DFT results

Formula	Symmetry	System	Theory	Remark	Quadrupole coupling eQVzz/h of ²⁵Mg [MHz]	Net spin on the atom (in its Voronoi cell) [electrons]
cubic magnesia	Fm-3m, #225	Sc–vacancy defect pair (ScMg–VMg), charge +1, spin 1, about C2v symmetry, nucleus: Mg with 6 O at 2.06 to 2.12 Å, 2.12 Å from the atom with the most spin	DD-PBE0 on HSE06 geometries	HSE06, which gave the structure, may spread the hole too far	-2.94	-0.009